Simulation summary

[HSE06] tetragonal CrMoNi8 (P4/m): longitudinal speed of sound in a polycrystal = 6.200 km/s, transverse speed of sound in a polycrystal = 3.103 km/s, elastic Debye temperature = 468.1 K